Simulation summary

amorphous SiO$_2$ with 4.1 × 10¹⁴ F atoms/cm², etch step (*O)2SiF2 + HCl(g) → (*O)SiClF2 + *OH (HCl breaking the Si-O back bond), reacting Si: initial d(Si-F) = 1.56, 1.58 Å, d(Si-O) = 1.60, 1.61 Å, 1.61 Å bond broken, 1.45 nm² supercell / HSE06-D3(BJ)//r²SCAN+rVV10 with a CCSD(T) cluster correction (remark: not checked against measurements; one patch of a glass that a learned potential made; one site of one small amorphous model; the surface is metastable, as it has a lower form) / adsorption energy E$_{ads}$ before reaction (negative = exothermic): -0.29 eV / relative energy of the product (separated reactants = 0): 0.31 eV
Si(100)-2×1 with the dangling bond of every dimer atom saturated by one H, etch step (*Si)2(*SiH)SiH + HCl(g) → (*Si)(*SiH)SiHCl + *SiH (HCl breaking the Si-Si back bond; doped with As; As in place of a subsurface Si, two bonds from the site), cell area 1.18 nm² / HSE06-D3(BJ)//r²SCAN+rVV10 (remark: not checked against measurements; a state is metallic, and so sensitive to the k-mesh; its electronic state is in doubt) / adsorption energy E$_{ads}$ before reaction (negative = exothermic): -0.22 eV / energy change on forming the product from the separated reactants at the most favourable site identified: -0.15 eV